We ran r2SCAN-D4/SMD//B3LYP-D4 with no outer waters and a literature proton hydration energy on the reaction [AlF2(H2O)4]⁺(aq) ⇌ [AlF2(OH)(H2O)3](aq) + H⁺(aq) (remark: the same calculation in ωB97M-V/SMD missed its lab check; the method's mean absolute error on like measurements is 4.0 log units) and found that its pKa (25 °C) is 5.8.
We ran r2SCAN-D4/SMD//B3LYP-D4 with 12 explicit outer waters on the aqueous equilibrium C2H4O2 ⇌ C2H3O2⁻ + H⁺ (ligand, in any protonation state: acetate) (remark: the method's mean absolute error on like measurements is 2.0 log units) and found that its pKa (25 °C) is 2.4.
When the loss of H⁺ and H2O from [Mg(HO2)(H2O)5]⁺ to give [Mg(HO2)(OH)(H2O)3] in water (ligand, in any protonation state: peroxide) is calculated with LC-ωPBE-D3(BJ)/SMD//B3LYP-D4 with no outer waters and a literature proton hydration energy (remark: the same calculation in ωB97M-V/SMD missed its lab check; the method's mean absolute error on like measurements is 4.1 log units), the pKa (25 °C) is 14.3.
When the aqueous equilibrium [Zr(H2O)8]⁴⁺ ⇌ [Zr(OH)(H2O)6]³⁺ + H2O + H⁺ is calculated with ωB97M-V/SMD//B3LYP-D4 with 12 explicit outer waters plus a DLPNO-CCSD(T) correction found without them (remark: the same calculation in ωB97M-V/SMD missed its lab check; the method's mean absolute error on like measurements is 1.9 log units; a structure keeps a stray imaginary mode), the pKa (25 °C) is -3.2.
We ran PBE0-D3(BJ)/SMD//B3LYP-D4 with no outer waters and a literature proton hydration energy on the reaction [Ni(NO3)(H2O)5]⁺(aq) ⇌ [Ni(NO3)(OH)(H2O)4](aq) + H⁺(aq) (ligand, in any protonation state: nitrate) (remark: the same calculation in ωB97M-V/SMD missed its lab check; the method's mean absolute error on like measurements is 4.1 log units) and found that its pKa (25 °C) is 13.7.
We ran LC-ωPBE-D3(BJ)/SMD//B3LYP-D4 with no outer waters and a literature proton hydration energy on the solution equilibrium C5H9NO2 ⇄ C5H8NO2⁻ + H⁺ (solvent: water) (ligand, in any protonation state: L-prolinate) (remark: the same calculation in ωB97M-V/SMD missed its lab check; the method's mean absolute error on like measurements is 3.8 log units) and found that its pKa (25 °C) is 14.2.
We ran DLPNO-CCSD(T)/CBS//B3LYP-D4 plus ωB97M-V/SMD solvation with no outer waters and a literature proton hydration energy on the aqueous-phase deprotonation reaction [In(C5H7O2)(H2O)4]²⁺ → [In(C5H7O2)(OH)(H2O)3]⁺ + H⁺ (ligand, in any protonation state: acetylacetonate) (remark: the same calculation in ωB97M-V/SMD missed its lab check; the method's mean absolute error on like measurements is 4.4 log units; a structure keeps a stray imaginary mode) and found that its pKa (25 °C) is 1.3.
When the loss of H⁺ and H2O from [Sn(H2PO4)(H2O)4]⁺ to give [Sn(HPO4)(H2O)3] in water (ligand, in any protonation state: phosphate) is calculated with LC-ωPBE-D3(BJ)/SMD//B3LYP-D4 with no outer waters and a literature proton hydration energy (remark: the same calculation in ωB97M-V/SMD missed its lab check; the method's mean absolute error on like measurements is 4.1 log units), the pKa (25 °C) is -0.1.